Simulation summary

Q: What does rev-vdW-DF2 give for Ru(Me-amd)2(CO)2 adsorbed on Ru(0001) precovered with 1.9 Me-amd per nm² (1.59 nm² cell, Me-amd: N,N'-dimethylacetamidinate) (remark: this method missed its lab check on clean surfaces)?
A: The adsorption energy (negative if bound) is -3.44 eV and the change in adsorption energy from the clean surface (positive if weaker) is 1.28 eV.

Task: estimate the HSE result for missing O atom with 2 H atoms added, near the boundary of amorphous HfO2 on amorphous SiO2 (5.5 Å into the amorphous SiO2 from interface 1) (remark: one site in one model; the passivant doesn't stay bonded at the defect; its depth differs with its charge).
Answer: net spin moment (charge state +3) 1 μB and largest Hirshfeld spin of one atom, on Si (charge state +3) 0.54 μB

Task: estimate the binary-encounter-Bethe (BEB) theory on G0W0 levels//ωB97X-D3(BJ) result for gaseous CHBrI2 (name: bromodiiodomethane) (remark: not checked against measurements).
Answer: total electron-impact ionization cross section at 70 eV 17.4 Å², total electron-impact ionization cross section at 100 eV 16.0 Å², total electron-impact ionization cross section at 200 eV 11.7 Å², total electron-impact ionization cross section at 500 eV 6.46 Å² and total electron-impact ionization cross section at 1000 eV 3.81 Å²

Q: What does harmonic transition-state theory on RPBE//rev-vdW-DF2 give for the Rh(111) surface step HCHO(a) → CH2(a) + O(a) (1.9 MeCp/nm² preadsorbed) (1.57 nm² cell) (remark: any barrier to entering the layer is left out)?
A: The log10 of the reaction probability per collision from the gas (300 °C, if the layer doesn't block it) is -10.9.

Q: What does DFT-LDA give for zinc-blende-type GaN alloyed with Fe at a cation fraction of 4.17% (stress-free, one quasi-random Ga46Fe2N48 cell) (remark: not checked against measurements)?
A: The energy relative to the wurtzite phase is 9.6 meV per formula unit.

Q: What does BEEF-vdW on rev-vdW-DF2 geometries give for an ordered monolayer of the thiol C18H38S (R-SH → RS* + H*, R = octadecyl, H* on a surface anion) on hexagonal La2O3, clean (0001) surface (3.74 molecules per nm², 2 per cell) (remark: not checked against measurements; includes a rearrangement of the surface)?
A: The reaction energy per molecule (from the uncoated surface and the gas, negative if favourable) is -2.26 eV.

Task: estimate the r²SCAN result for a Ga atom (bonded to 5 O; to 4 O without the defect; 2.43 Å from the defect) at interstitial H (charge +1; as a hydroxyl; nearest metals Ga at 2.4 Å, In at 2.6 Å, Zn at 2.9 Å, In at 3.1 Å and In at 3.2 Å) in amorphous In-Ga-Zn-O (In:Ga:Zn = 5:1:6) (remark: not checked against measurements; a learned potential made the glass; without the cell's charged background, about 0.2 eV higher per unit of positive charge; with the core hole its sign may differ).
Answer: initial-state Ga 1s binding-energy shift (relative to its element's mean in the defect-free film) 0.14 eV and initial-state Ga 1s binding-energy shift (relative to the same atom without the defect) -0.07 eV

Task: estimate the DD-PBE0 on r2SCAN geometries result for one Au interstitial in organosilicate glass (SiCOH) with one CH3 per Si (charge +2, Fermi level at mid-gap, mean over cells' lowest sites) (remark: not checked against measurements; the glass is a bond-switching model).
Answer: solution energy (against a free Au atom) 3.43 eV

Task: estimate the RPBE on r2SCAN geometries result for V on Nb's site in Nb2N in P-31m (remark: not checked against measurements).
Answer: solution energy (against bulk V and bulk Nb) 0.28 eV

Task: estimate the PBEsol ΔSCF on r2SCAN+rVV10 geometries result for a Cl atom (bonded to 3 Ti of the surface) of the adsorbed product of the step WCl5 → WCl4* + Cl* on pristine Ti(0001) (coverage 0.84 per nm²) (remark: its lab check passed, but had no case like this; the product may have lower forms).
Answer: core-level Cl 2p3/2 binding energy (from the Fermi level, calibrated to one measured line) 199.67 eV

Q: What does PBEsol on HSE06 geometries give for a B dopant on a Ga site paired with a missing Ga atom (BGa–VGa) in zinc-blende GaAs in F-43m (charge 0, spin 3/2, about Cs symmetry, nucleus: As with 4 Ga at 2.45 to 2.47 Å, 7.27 Å from the atom with the most spin, mean of 2 alike) (remark: the ground state is unsure; not a gapped ground state in this method; rough, as it's sensitive to the k-mesh)?
A: The quadrupole coupling eQVzz/h of ⁷⁵As is 18.8 MHz.

Q: What does r2SCAN+rVV10 give for an undercoordinated C atom substituting for Si in the topmost layer and bonded only to three C near the boundary between SiO2 and the polar faces of 4H-SiC (model 4) (0.9 Å into the 4H-SiC from interface 1, the Si face, (0001), of 4H-SiC against SiO2, total charge 0, reaction: C-Cl + H2O → C-OH + HCl) (remark: one path at one site in one model; an end point may not be fully relaxed; not checked against measurements)?
A: The reverse barrier is 2.08 eV.

Task: estimate the PBE0-D3(BJ)/SMD//B3LYP-D4 result for the joint attack of H3PO4 and H3O⁺ in water cleaving the Si-O bond in Si(CH3)3-OSi(OH)3, a cluster representing a silylated oxide or low-k film (3 further explicit waters, etchant at 1 mol/L, its parts already together, direct path with no adduct) (remark: this method missed its lab check; the change with temperature is unreliable).
Answer: log10 of the Eyring rate per bond in s⁻¹ (80 °C, 1 mol/L of preassociated etchant) -4.9 and log10 of the Eyring rate per bond in s⁻¹ (160 °C, 1 mol/L of preassociated etchant) -3.6

Task: estimate the rev-vdW-DF2 result for the reaction CH3F* → CH3* + F* on Al-terminated Ni2Al3(10-11) (remark: a structure isn't fully relaxed).
Answer: C-F distance in the transition state (breaking bond) 1.81 Å, magnitude of the transition state's imaginary frequency (rigid slab) 412 cm-1, net Bader charge on the adsorbate in the transition state -0.48 e and zero-point correction to the forward barrier -0.10 eV

Q: What does ωB97M-V//ωB97X-D3(BJ) give for the gas-phase dissociation Ir(iPr-amd)(C2H4)⁻ → Ir(C2H4) + iPr-amd⁻ (iPr-amd: N,N'-diisopropylacetamidinato) (remark: not checked against measurements)?
A: The dissociation energy at 0 K is 2.94 eV.

Q: What does r2SCAN+rVV10 on rev-vdW-DF2 geometries give for an ordered monolayer of the carboxylic acid C7H6O2 (R-COOH → RCOO* + ½ H2, R = phenyl) on bare Pt(111) (remark: not checked against measurements; a small difference, which magnifies errors)?
A: The reaction energy per added molecule (on going from 3.75 to 4.28 per nm², negative if favourable) is -1.4 eV and the reaction energy per added molecule (on going from 4.28 to 5.00 per nm², negative if favourable) is -1.1 eV.

Task: estimate the r2SCAN molecular dynamics result for one impact of a neutral 25 eV Ar atom on fluorinated (-111) surface of monoclinic HfO2, carrying 18.3 F per nm², after 4.6 exchanges per nm², each of an O for 2 F (incident along the normal, aimed at a point 0.1 Å from the highest Hf atom, on a line that passes 1.35 Å from F 1.2 Å above the top and 1.67 Å from F 1.0 Å above the top, slab at 0 K, depths below the host's highest atom, negative above it) (remark: one trajectory, not a mean).
Answer: distance from the projectile to its nearest atom (at 1.2 fs) 3.44 Å, distance from the projectile to its nearest atom (at 7.1 fs) 2.86 Å, distance from the projectile to its nearest atom (at 13 fs) 2.32 Å, distance from the projectile to its nearest atom (at 19 fs) 1.91 Å, distance from the projectile to its nearest atom (at 26.8 fs) 1.83 Å and distance from the projectile to its nearest atom (at 31.4 fs) 1.67 Å

Task: estimate the r2SCAN+rVV10 result for the band of the scissor of CH2 bonded to two C (mixed with the antisymmetric deformation of CH3 bonded to C; one mode per cell) at the reacting site before the step O-H* + O-Si(nPr)Cl2* → (O)2Si(nPr)Cl* + HCl (earlier: Si(nPr)Cl3 binds at O-H and loses Cl as HCl) on amorphous SiO2 surface carrying 4.1 × 10¹⁴ OH/cm² (1.5 nm² cell) (remark: not checked against measurements; one small patch, and a learned potential made the glass).
Answer: infrared intensity (per cell, field normal to the surface) 0.0 km/mol

Q: What does r²SCAN give for an In atom (bonded to 5 O; 3.52 Å from the defect) at an O vacancy with one H 4.1 Å away (charge +1; as H on metal; the missing O was bonded to 3 Ga; the metals nearest to the vacant site are Ga at 2.2 Å, Ga at 2.6 Å, Ga at 2.9 Å, Ga at 3.1 Å and Ga at 3.1 Å) in amorphous In-Ga-O with In:Ga = 1:5 (remark: such values missed their lab check, which had only other elements; a learned potential made the glass)?
A: The quadrupole coupling C_Q of ¹¹⁵In is 88 MHz and the field-gradient asymmetry η is 0.85.

Q: What does HSE06 ΔSCF on r2SCAN+rVV10 geometries give for a Mo atom (in Cl2MoO2; bonded to 2 O and 2 Cl, and to 2 O of the surface) of reacted MoO2Cl2 (split into Cl2MoO (on O) and O (on Si)) on Si(111), with one OH on each top Si atom (coverage 0.87 per nm²) (remark: its lab check passed, but had no case like this; an idealized termination; its calibration, in a metal, may not carry over; other products may be lower; less sure, as electrons probably drifted into a level that the hole pulls down; less sure for a transition metal in a compound)?
A: The core-level Mo 3d5/2 binding energy (from the vacuum level of the adsorbate-free surface, calibrated to one measured line) is 234.97 eV.

Task: estimate the GGA-PBEsol result for As segregated at the Σ5 (210)[001] symmetric tilt grain boundary in bcc Mo (one solute atom per 0.89 nm²) (remark: only its sign in r2SCAN was checked against measurements).
Answer: Rice-Wang change in the work of separation per solute atom (negative if embrittling) (solute at its most stable site on either fracture surface) -1.75 eV

Task: estimate the PBEsol on r2SCAN geometries result for Pt diffusing by the vacancy mechanism in Mo2C in Pbcn (on Mo's site, paired with a vacancy of Mo, axes a < c < b) (remark: not checked against measurements; activation energies built on it missed their lab check).
Answer: migration barrier (along [001]) 2.88 eV, upper bound on the migration barrier (within the (010) plane) 2.89 eV, upper bound on the migration barrier (in all three dimensions) 2.98 eV and top of the highest hop in which the guest moves (above the lowest guest-vacancy pair) 2.20 eV

Task: estimate the r2SCAN+rVV10 result for 4-layer GaSe with AbbA CaaC AbbA BccB stacking (sites lettered from the bottom, anions in capitals) (remark: not checked against measurements).
Answer: share of the conduction band minimum on layer 1 from the bottom 20 %, share of the conduction band minimum on layer 2 from the bottom 32 %, share of the conduction band minimum on layer 3 from the bottom 31 % and share of the conduction band minimum on layer 4 from the bottom 18 %

Task: estimate the ωB97X-D3(BJ) result for the reaction of MoO2(CH3O)Cl with CH3OH to form MoO2(CH3O)2 and HCl in the gas phase.
Answer: reaction entropy at 298 K and 1 bar -21.7 J/(mol K) and zero-point contribution to the reaction enthalpy -10.6 kJ/mol

Q: What does LAK with a full core hole on r2SCAN geometries give for an O atom (neighbours Ga at 1.85 Å (which has 4 O), In at 2.15 Å (6 O), In at 2.17 Å (5 O), In at 2.31 Å (6 O)) in amorphous In-Ga-Zn-O (In:Ga:Zn = 10:1:1) (defect-free, quenched sample 5, 1 eV broadening, energy scale calibrated to ZnO's measured peak) (remark: such values missed their lab check; a learned potential made the glass)?
A: The onset of the O K-edge absorption (where the cross-section reaches 0.25 Mb) is 532.01 eV, the centroid of the O K-edge absorption (over 528 to 548 eV) is 538.73 eV, the peak energy of the O K-edge absorption (1st of 2 peaks) is 534.2 eV and the peak energy of the O K-edge absorption (2nd of 2 peaks) is 540.8 eV.

Task: estimate the ωB97M-V/SMD//B3LYP-D4 with 12 explicit outer waters and a learned potential's vibrations result for the aqueous conversion of [TeF2(OH)3]⁻ (square pyramidal, singlet) to [TeOF2(OH)(H2O)]⁻ (square pyramidal, singlet) (balanced by liquid water) (remark: not checked against measurements; unsure by about 10 kJ/mol).
Answer: standard Gibbs energy change at 25 °C 7.0 kJ/mol

Task: estimate the HSE06 on r2SCAN geometries result for an O atom (bonded to 1 In, 1 Ga and 2 Zn at 1.90 to 2.17 Å) in amorphous In-Ga-Zn-O (In:Ga:Zn = 5:1:3) (defect-free, quenched sample 6) (remark: such values missed their lab check; a learned potential made the glass).
Answer: quadrupole coupling C_Q of ¹⁷O 2.97 MHz

Q: What does r²SCAN give for ML TiOCl2 (structure type: NbOI2) (in a form with no polar shift, on its own relaxed lattice) (remark: not checked against measurements)?
A: The energy relative to the polar form is 134.94 meV per 8-atom cell.

Q: What does HSE06 + one-dimensional multiphonon theory give for a N interstitial defect (N_i) in ordered Hf0.5Zr0.5O2 in Pc (net spin 0 μB at charge +3 and 1 μB at charge +2, in a metastable form at charge +2) (remark: the carrier changes its orbital on the way; one vibration describes it poorly; from an extrapolated curve; near or past the s-wave limit, so it only shows fast capture; such values missed their lab check badly, and real capture can be far faster)?
A: The direct multiphonon capture cross-section at 300 K (electron capture at charge +3) is 8.2e-13 cm², the direct multiphonon capture cross-section at 150 K (electron capture at charge +3) is 1.1e-12 cm², the direct multiphonon capture cross-section at 450 K (electron capture at charge +3) is 7e-13 cm², the direct multiphonon capture coefficient at 300 K (electron capture at charge +3) is 7.1e-06 cm³/s and the activation energy of the capture cross-section near 300 K (electron capture at charge +3) is -0.01 eV.

Task: estimate the PBE0-D3(BJ) on r2SCAN+rVV10 geometries result for the reaction Al-O + H2 → Al-H + H-O of one molecule with one Al-O bond in amorphous-phase HfAl2O5 (at one 1.82 Å bond picked as typical, with the attacked Al bonded to 5 O, and the leaving O to 3 Al at angles of 98° and 132° to the bond) (remark: not checked against measurements; a learned potential made the glass; other bonds change too; the search is unsure in glasses with a metal).
Answer: energy of the molecule beside the bond before it reacts (relative to the free gas and the empty glass) 1.00 eV

Task: estimate the r2SCAN+rVV10 result for a shorted capacitor of wurtzite Al0.67Sc0.33N (0001) between Ti-ended TiN(111) electrodes (8 cation planes thick, ordered alloy with zigzag chains of the rarer cation, rock-salt TiN strained to fit the film, abrupt single-domain model, with 1 N removed and 1 O added for each outermost cation at its top interface, polarized away from the top interface, at the interface that the polarization points toward) (remark: not checked against measurements; the electrode is strained by up to 5.6%).
Answer: areal density of contacts from the film's Sc to the electrode's Ti 25.3 per nm², shortest length of contacts from the film's Sc to the electrode's Ti 2.78 Å, mean length of contacts from the film's Sc to the electrode's Ti 3.68 Å, areal density of contacts from the film's Al to the electrode's Ti 21.7 per nm², shortest length of contacts from the film's Al to the electrode's Ti 3.00 Å and mean length of contacts from the film's Al to the electrode's Ti 3.02 Å

Task: estimate the TASK on r2SCAN geometries result for rutile GeO2 (P42/mnm) with Sb on 2.08% of the Ge sites (7.5×10²⁰ cm⁻³) (periodic array of neutral dopants, at the undoped r2SCAN lattice, no spin-orbit coupling) (remark: not checked against measurements).
Answer: number of free electrons per dopant 1